Al [Fm-3m], free-standing [100] nanowire (d = 1.03 nm), longitudinal transport at 300 K, 21 atoms per period / DFT-r2SCAN (remark: not checked against measurements) / ballistic conductance 15.6 G₀ / ballistic conductance per cross-sectional area 1.45 ×10¹⁵ S/m² / ratio to the bulk's ballistic conductance per area 0.982 / ratio to the bulk's conductivity (at the same constant relaxation time) 0.751